Calculated properties

triclinic CuPtF6 [P-1]; r2SCAN (remark: the magnetic order is undecided); maximum local moment m_max: 0.77 μB; magnetization: 0.12 T; energy of the lowest non-ferromagnetic order relative to the ferromagnetic state: 1 meV per magnetic atom
orthorhombic Cu3Se2S [Cmcm]; HSE06; phonon mean-free-path at a normalised accumulated thermal conductivity of 0.5 at room temperature (Peierls–Boltzmann equation, HSE06): 9.4 nm; fractional four-phonon scattering rate Γ_4/Γ_tot of heat-carrying phonons at room temperature from the HSE06 Boltzmann transport equation (BTE): 29.0 %
tetragonal Pr3CuN3 [P4/mmm]; r2SCAN+rVV10; compression modulus: 132 GPa
hexagonal VGe2 (vanadium digermanide) [P6222]; r2SCAN; median-to-maximum ratio of the plasma frequencies along the three principal axes: 0.88; integrated solar absorptance A_sol of an optically flat surface: 46 %; T_vis (daylight, 10 nm thick film): 19 %; quasi-static Q_LSPR (−ε_1/ε_2) at 250 nm: 0.133; R(250 nm): 60 %; reflectivity difference ΔR between polarisations at λ = 250 nm: 7 points
monoclinic Ca2AlPN4 [P21/m]; HSE06; volume: 11.5 Å^3/atom
orthorhombic Sc4O [Cmce], (041) slab; PBEsol; specific surface energy: 1.25 J m⁻²
rhombohedral TiNb3O6 [R-3]; HSE06, on the structure from r2SCAN; high-frequency dielectric constant (HSE06): 7.61
Hf2MnIr [Fm-3m]; r2SCAN; net magnetic moment μ: 0.00 μB per atom
tetragonal ordered Mg0.5Hg0.5Se [I-42d], temperature: 300, bands: hse06, carriers: holes, doping: 19; strained cells' stresses (r2SCAN+rVV10); longitudinal modulus used as AMSET input: 71 GPa
tetragonal Hf2MoPd [P4/mmm]; r2SCAN; elastic shear modulus: 61 GPa; Young modulus: 163 GPa
monoclinic ordered MgSe0.2S0.8 [C2/m]; r2SCAN; net magnetic moment μ: 0.00 μB per atom
tetragonal PrVO4 (praseodymium orthovanadate) [I41/amd]; r2SCAN, Reuss's bound at 300 K; Reuss bulk modulus K_R at room temperature (r2SCAN): 117.3 GPa
orthorhombic Sc2SeS2 [Fddd], temperature: 300; r2SCAN+rVV10; r2SCAN Boltzmann-transport lattice thermal conductivity κ_l along the best-conducting direction at room temperature: 6.16 W/m-K; direction-averaged phonon thermal conductivity of the isotopically pure crystal at room temperature from the Boltzmann transport equation with r2SCAN: 5.79 W/m-K; fractional four-phonon contribution to the inverse lifetime of heat-carrying phonons at room temperature from Boltzmann transport theory at the r2SCAN level: 3.8 %; Λ at κ_cum/κ_L = 0.5 (r2SCAN phonon BTE, 300 K): 69.7 nm; lattice contribution to the thermal conductivity along a at room temperature (Boltzmann transport, r2SCAN functional): 6.16 W/m-K; b-axis lattice thermal conductivity at room temperature from the Boltzmann transport equation with r2SCAN: 5.57 W/m-K
orthorhombic C6O3N6 [P212121]; HSE06; computed bandgap: 5.19 eV
defect chalcopyrite cadmium indium selenide [I-4]; r2SCAN+rVV10; elastic shear modulus: 16 GPa; Young modulus: 42 GPa
zircon-type scandium arsenate; r2SCAN+rVV10; density ρ: 4.45 g/cm3; E_hull (compound itself excluded from the hull): -113 meV atom⁻¹; cohesive energy: 5.64 eV/atom
trigonal MnSb2O6 (manganese antimonate) [P-31m], (0001) slab; r2SCAN; ionization potential: 5.91 eV
tetragonal SrHgCl4 [I41/a]; HSE06; computed E_g (direct): 4.09 eV
CsSbSe2 [P21/c]; r2SCAN+rVV10; density ρ: 4.87 g/cm3; E_hull (compound itself excluded from the hull): -19 meV atom⁻¹; cohesive energy: 3.09 eV/atom; vs experiment: density = 4.92 g/cm³ (direct density measurement)
Ni3Ge4 [C2/m]; r2SCAN; volume: 14.0 Å^3/atom
rhombohedral RbSc(SeO3)2 [R-3m]; r2SCAN; net magnetic moment μ: 0.00 μB per atom
spinel magnesium ferrite; r2SCAN+U; formation enthalpy: -2.07 eV/atom; vs experiment: formation enthalpy = -349.9 kcal/mol (298 K)
chalcopyrite LiInSe2 [I-42d], temperature: 300, mass of: Li, mass: 63.5; Boltzmann equation in the hybrid HSE06, with Li's mass set to 63.5; off-diagonal share of the phonon thermal conductivity at room temperature in an HSE06 BTE calculation with the mass of one atomic species changed: 2.24 %; 4ph share of the total scattering rate of heat-carrying phonons at room temperature (HSE06 phonon BTE, mass substitution on one element): 14.5 %; phonon mean free path at 50% cumulative lattice thermal conductivity at room temperature (BTE, HSE06, one element's mass changed): 72.0 nm; κ_lat(300 K) along the a axis from the BTE with HSE06 force constants and mass substitution on one element: 4.30 W/m-K; lattice thermal conductivity along the b axis at room temperature from the Boltzmann transport equation in HSE06 with the atomic mass of one element changed: 4.30 W/m-K; c-axis κ_L at room temperature (HSE06, phonon BTE, one element's mass modified): 5.87 W/m-K
orthorhombic Hf2Ni3P3 [Pnma], (001) slab, no spin; r2SCAN; E_vac − E_F: 4.45 eV